compound  space group  system  method  remark  result
MgPb2Sn2S5  Imm2  -  GGA-PBEsol  -  E_f -0.7 eV per atom
CsK2Na2H5  C2/m  -  LDA  doubtful: it includes the strain energy of another functional's geometry  E_f -0.2 eV per atom
monoclinic La6AsP3Se2  C2  +0.8% biaxial strain in the (100) plane  GGA-PBEsol  -  minimum optical phonon frequency ω_min at the Γ point (imaginary modes negative) 89.22 1/cm
orthorhombic HfTi2Ru3Al6  Imm2  -  GGA-PBEsol  doubtful  CBM effective mass 0.37 mₑ